DFT results

Compound	Space group	Theory	Reflectance (λ = 450 nm) [%]	Reflectance (λ = 550 nm) [%]	Reflectance (λ = 633 nm) [%]	Reflectance (λ = 650 nm) [%]
Mn3MoN	Pm-3m	r²SCAN	52	57	57	58